## tetragonal Cu5Al2Si (I4/mmm), (100) slab, 9.4 Å film
MACE-MPA-0 (machine-learned potential) results
surface energy γ: 1.12 J/m^2

## monoclinic La4BiAsSe2 (P2/m)
HISS results
N(E) within ~0.4 eV of EF: 0.348 states/eV per atom

## rhombohedral Ru2RhCoAl4 (R-3m)
PBEsol results
N(E) within ~0.4 eV of EF: 0.552 states/eV per atom

## orthorhombic RhIn2S4 (Imma), P at the S position (PS) (next to 3 In and 1 Rh), 1 in 16
PBEsol results
substitutional energy: 1.03 eV